First-principles data

Within r2SCAN+rVV10, TlAuCl3 in C2/m is found to have a formation energy from the elements of -0.8 eV atom⁻¹.